First-principles data

When Ag₂RhCa₆ in P6̄2m, hexagonal is calculated with r2SCAN, the bulk elastic modulus is 35 GPa. We ran r2SCAN on Rb₂UO₄ (rubidium monouranate) in I4/mmm, tetragonal and found that its bulk elastic modulus is 59 GPa. When RhLaGeN in P4/nmm, tetragonal is calculated with r2SCAN, the bulk elastic modulus is 143 GPa. When ZrBa₆S₈ in Fm3̄m, cubic is calculated with r²SCAN+rVV10, the bulk elastic modulus is 45 GPa. When Al₄Au₂Y₃ in C2/m, monoclinic is calculated with r2SCAN, the bulk elastic modulus is 88 GPa. We ran r²SCAN+U on FeGa2(PO4)3 in C2 and found that its bulk elastic modulus is 36 GPa. When Ba3Sr4Mg2 in C2/m is calculated with r2SCAN, the bulk elastic modulus is 12 GPa. When GaMn₃V₄ in Pmmm, orthorhombic is calculated with r2SCAN, the bulk elastic modulus is 97 GPa. We ran r2SCAN on Mg3Pd3Ga in R-3m and found that its bulk elastic modulus is 96 GPa. When weberite-type TaDy₃O₇ in C222₁, orthorhombic is calculated with r2SCAN, the bulk elastic modulus is 155 GPa. We ran r²SCAN+rVV10 on mitrofanovite Pt₃Te₄ and found that its bulk elastic modulus is 66 GPa. When BiPd₄Mn in C2/m, monoclinic is calculated with r2SCAN, the bulk elastic modulus is 136 GPa. We ran r2SCAN on Ga₄MnZnS₈ in C2, monoclinic and found that its bulk elastic modulus is 48 GPa. When NbCoTe₅ in Cmcm, orthorhombic is calculated with r²SCAN+rVV10, the bulk elastic modulus is 42 GPa. When W₂CuTmO₈ in P2/c, monoclinic is calculated with r2SCAN, the bulk elastic modulus is 116 GPa. We ran r2SCAN on V6RhCu in Pm-3 and found that its bulk elastic modulus is 215 GPa.